compound; symmetry; method; result
Gd2MgBe2Si2O10; P21/c; HSE; computed lowest direct bandgap 6.73 eV
Al7As4PS3; Pmc2_1, #26; HSE; "computed lowest direct bandgap 3.13 eV; computed E_g^SOC 2.85 eV"
Cs3Cu2Br5; Pnma; HSE; "computed lowest direct bandgap 3.90 eV; computed E_g^SOC 3.87 eV"
C-type aluminum metaphosphate; -; HSE; computed lowest direct bandgap 8.01 eV